Computed values

DFT (r2SCAN) predicts that Sc₄Au₅Zn (P4/mmm, No. 123) has a plasma energy ħω_p of 4.59 eV, an rms band velocity at the Fermi level of 5.67 ×10⁵ m/s, a product of resistivity and mean free path of 13.8 ×10⁻¹⁶ Ω m², a plasma frequency along the direction where it is lowest of 3.31 eV, a max. plasma freq. of 5.12 eV and a product of resistivity and electron mean free path along the most favourable axis of 11.6 ×10⁻¹⁶ Ω m². DFT (r2SCAN) predicts that Y₈GeAs₄S₃ (R3̄m, No. 166) has an ε2 at 0.5 eV excluding the intraband (Drude) term of 7.8, an ε2 at 0.75 eV excluding the intraband (Drude) term of 2.5, an ε2 at 1 eV excluding the intraband (Drude) term of 2.0, an ε2 at 1.25 eV excluding the intraband (Drude) term of 5.0, an ε2 at 1.5 eV excluding the intraband (Drude) term of 6.8 and an ε2 at 2 eV excluding the intraband (Drude) term of 6.0. r2SCAN+rVV10 gives La₄GeBiS₂ (P2/m, No. 10) a wavelength of the reflectance dip of 630 nm and a dip reflectance of 29 %. DFT (r2SCAN) predicts that ZrRhIrPt (Pmmm, No. 47) has a plasma energy ħω_p of 5.62 eV, an rms band velocity at the Fermi level of 6.16 ×10⁵ m/s, a product of resistivity and mean free path of 9.99 ×10⁻¹⁶ Ω m², a plasma frequency along the direction where it is lowest of 5.40 eV, a max. plasma freq. of 5.86 eV and a product of resistivity and electron mean free path along the most favourable axis of 9.25 ×10⁻¹⁶ Ω m². DFT (r2SCAN) predicts that Sc₄FeIr (C2/c, No. 15) has a Fermi-level density of states of 0.79 per eV per atom. r2SCAN+U gives TlHg₂MoF₆ (Immm, No. 71) a magnitude of ms(Mo) with SOC of 0.54 Bohr magnetons and a total spin moment (SOC included) of 1.00 μB per formula unit. r2SCAN+rVV10 gives Sb₂Se₃ (antimony(III) selenide) (C2/m, No. 12) an elastic modulus c11 of 42.6 GPa, an elastic modulus c12 of 10.2 GPa, an elastic modulus c13 of 16.1 GPa, an elastic modulus c22 of 87.0 GPa, an elastic modulus c23 of 23.9 GPa and an elastic modulus c33 of 41.9 GPa. r2SCAN+U gives Ba3Al2PuO8 (P-3m1) a fully spin-polarised energy range at the top of the valence band of 0.28 eV and an energy of the other spin channel's band edge above the conduction band minimum of 1.09 eV.